Calculated properties

r2SCAN+rVV10 with HSE06 band edges gives the point defect S(i) in ordered CdTe0.2S0.8 (I-4m2) a ZPL position for electron capture by a center of charge +1 of 1.15 eV, a reorganisation energy λ for electron capture by a centre of charge +1 of 0.43 eV, an average vibrational quantum for electron capture by a centre of charge +1 of 20 meV, a lower-bound Huang-Rhys factor for capture of an electron by the defect with charge +1 of 21.8, a classical barrier for nonradiative electron capture in the +1 charge state of 0.30 eV and a peak photon energy emitted if electron capture by the +1 charge state is radiative of 0.72 eV.
r2SCAN+rVV10 with HSE06 band edges predicts that the point defect H(i) in CsNaTe (P4/nmm) has a ZPL position for electron capture by a center of charge 0 of 1.82 eV and a reorganisation energy λ for electron capture by a centre of charge 0 of 2.00 eV.
r2SCAN with HSE06 band edges gives the point defect F(O) in strontium peroxide (C2/c) a ZPL position for electron capture by a center of charge 0 of 3.45 eV, a reorganisation energy λ for electron capture by a centre of charge 0 of 1.45 eV, an average vibrational quantum for electron capture by a centre of charge 0 of 34 meV, a lower-bound Huang-Rhys factor for capture of an electron by the defect with charge 0 of 42.6, a classical barrier for nonradiative electron capture in the 0 charge state of 0.69 eV and a peak photon energy emitted if electron capture by the 0 charge state is radiative of 2.00 eV.
r2SCAN with HSE06 band edges gives Zn on Li's site in CsLiSO4 (Pnma) (remark: The perfect crystal gains by a distortion that a defect or a carrier set off in another calculation, so it is probably unstable at 0 K, and these numbers are for the undistorted form) a zero-phonon line (ZPL) for hole capture at q = -1 of 4.67 eV, a d_FC (hole capture, initial charge state -1) of 2.10 eV, a ⟨ħω⟩ (h⁺ capture, initial q = -1) of 37 meV, a Huang–Rhys factor S (lower bound, hole capture, q = -1) of 56.6, a crossing-point barrier for nonradiative multiphonon hole capture by the center in charge state -1 of 0.78 eV and a luminescence peak if a centre of charge -1 captures a hole radiatively of 2.56 eV.